DFT results

W (Im-3m), solute Mo on the (110) surface, unreconstructed, with the step along [1-11], on the vicinal (5 4 -1) surface with terraces 11.6 Å wide, one Mo per 8.2 Å of step, with Mo in place of a top-layer W atom at the step's foot; PBEsol; Mo site moment, m(Mo): 0.0 μB